First-principles data

Mg4La2PdPt in No. 38 | SOGGA | ΔH_f: -0.6 eV/atom